First-principles data

bare Co(0001), surface Co atom (bonded to 9 Co, and to Cl of the adsorbate; 0.1 Å above the adsorbate-free surface's top heavy atom; one of 2 alike) beside the adsorbed product of the step BCl3 → BCl2* + Cl*, coverage 1.19 per nm² by r2SCAN+rVV10 (remark: the product may have lower forms) → d_min(Co–Co) 2.42 Å, longest Co–Co bond 2.53 Å, length of the Co-Cl bond to the adsorbed species 2.32 Å